DFT results

| crystal | case | method | remark | energy of mixing from HfS2 and HfSe2 as such sheets [meV/atom] |
|---|---|---|---|---|
| HfSeS | sheet | optB88-vdW | doubtful: it includes the strain energy of another functional's geometry | 2.519 |
| Hf3SeS5 | atomically thin sheet | DFT-r2SCAN | doubtful: it includes the strain energy of another functional's geometry | -0.469 |